Computed values

Task: estimate the EAM (force field) result for the (110) surface of orthorhombic Fe$_2$PtNi (No. 47) (4.3-Å-thick slab).
Answer: surface energy γ 2.13 J m⁻²

Q: What does GGA-PBEsol give for the (010) surface of orthorhombic ordered Hf$_{0.5}$Ti$_{0.5}$Si (No. 26) (5.1-Å-thick slab)?
A: The surface energy γ is 2.59 J m⁻².

Task: estimate the WC result for the (110) surface of zinc-blende gallium phosphide (7.8-Å-thick slab) (remark: doubtful: it includes the strain energy of another functional's geometry).
Answer: surface energy γ 0.89 J m⁻²
When it is measured, the surface energy is 1.5 J/m² (single crystal, (110) face, indentation bend fracture).

Task: estimate the GGA-PBEsol result for the (110) surface of tetragonal PtNiSi$_2$ (No. 99) (4.6-Å-thick slab).
Answer: surface energy γ 0.97 J m⁻²

Task: estimate the PET-OMat-S (machine-learned potential) result for the (010) surface of monoclinic IrPtGeSi (No. 11) (7.2-Å-thick slab).
Answer: surface energy γ 1.49 J m⁻²

Task: estimate the GGA-PBEsol result for the (11-20) surface of MgNiO2 (R-3m) (8.9 Å film).
Answer: surface energy γ 1.98 J m⁻²

Task: estimate the EAM (force field) result for the (111) surface of cubic Nb (niobium) (No. 229) (13.2-Å-thick slab).
Answer: surface energy γ 2.47 J m⁻²
Experiment gives Nb (Im-3m) a mean surface energy of 2.1 J/m² (high temperature, near melting point).

Task: estimate the GGA-PBE result for the (11-20) surface of ferroelectric LiNbO3 (R3c) (5.2 Å film).
Answer: surface energy γ 0.75 J m⁻²